compound; symmetry; system; functional; result
N; P6_3/mmc, no. 194; -; PET-OMat-S+D3(BJ) (machine-learned potential); V/N 22 Å³/atom
Hg2Cd2Se3Te; Pm, no. 6; biaxial ε_∥ = -1.5%, (100) plane; PET-OMAD-S+D3(BJ) (machine-learned potential); "E_strain 3.239 meV atom⁻¹; average in-plane stress (tensile positive) -1.215 GPa"